{"formula": "diamond cubic Si", "sg": "Fd-3m", "case": "C on Si's site next to interstitial Co, charge 0, spin 1/2, about C2v symmetry, nucleus: Si with 4 Si at 2.36 to 2.44 Å, 4.7 Å from the atom with the most spin, mean of 2 alike", "xc": "HSE06", "remark": "the isotropic part lacks core polarization", "A_iso(²⁹Si) [MHz]": 8.73, "²⁹Si anisotropic hyperfine parameter b (with A∥ = a + 2b) [MHz]": -0.09}